Calculated properties

wurtzite ZnS (P63mc), interstitial S
functional: r2SCAN with HSE06 band edges
number of unpaired electrons (q = +2): 0.00
number of unpaired electrons (q = +1): 1
number of unpaired electrons (q = 0): 0.00
number of unpaired electrons (q = -2): 0.00

Zn3BeTe4 (P-43m, no. 215), Zn on the Te site
functional: r2SCAN+rVV10 with HSE06 band edges
number of unpaired electrons (q = +2): 0.00
number of unpaired electrons (q = +1): 1
number of unpaired electrons (q = 0): 0.00
number of unpaired electrons (q = -1): 1
number of unpaired electrons (q = -2): 0.00